formula; space group; theory; result
Sr2MoO5; P1; hybrid DFT (HSE06); net magnetic moment μ 0.00 μB per atom
Ti5Tc4Cu; P4/mmm, tetragonal; DFT (r2SCAN); K0 191 GPa